Computed values

lead tantalum titanium oxide Pb3TaTi2O9 [P-3m1, no. 164] | LDA (remark: doubtful: it includes the strain energy of another functional's geometry) | ΔE_f: -2.77 eV per atom
Pd-Fe compound PdFe [Pm-3m, no. 221] | PBEsol (remark: not the ground state) | ΔE_f: 0.10 eV per atom
indium aluminum antimonide In6AlSb7 [R3, no. 146] | PBEsol+D3(BJ) (remark: doubtful: it includes the strain energy of another functional's geometry) | ΔE_f: 0.01 eV per atom
BaY2S2 [I4/mmm] | r2SCAN | ΔE_f: -1.54 eV per atom
YScAl2N4 [I-4m2] | PET-MAD-S 1.6 (machine-learned potential) | ΔE_f: -1.55 eV per atom
Ru4AgRh3Co6 [Pm] | SevenNet-l3i5 (machine-learned potential) | ΔE_f: 0.19 eV per atom
Rh-Cu-Ag compound Rh3Cu2Ag2 [Cmcm, no. 63] | LDA (remark: doubtful: it includes the strain energy of another functional's geometry) | ΔE_f: 0.20 eV per atom
Fe7Co [Pmmm] | r2SCAN | ΔE_f: -0.07 eV per atom
CsPdAu3C6N6 [P312, no. 149] | TPSS (remark: doubtful: it includes the strain energy of another functional's geometry) | ΔE_f: 0.31 eV per atom
U-Co-Ni-In compound UCo2Ni2In [Imm2, no. 44] | MACE-MPA-0 (machine-learned potential) | ΔE_f: -0.12 eV per atom
Cd3Hg2S4Te [Imm2, no. 44] | PET-OMat-S (machine-learned potential) | ΔE_f: -0.40 eV per atom
Fe-Ir-Al compound Fe2IrAl3 [P4/mmm, no. 123] | LAK (remark: doubtful: it includes the strain energy of another functional's geometry) | ΔE_f: -0.32 eV per atom
Au2ZnGeS4 [Pmn2_1, no. 31] | PET-OMat-S (machine-learned potential) | ΔE_f: -0.26 eV per atom
Zn2SnGeP4 [P1, no. 1] | PBEsol | ΔE_f: -0.19 eV per atom
Ce2CoIr3B4C2 [C222, no. 21] | r2SCAN | ΔE_f: -0.64 eV per atom
chromium vanadium zinc nitride CrV2ZnN [P4/mmm, no. 123] | SevenNet-0 (machine-learned potential) | ΔE_f: -0.55 eV per atom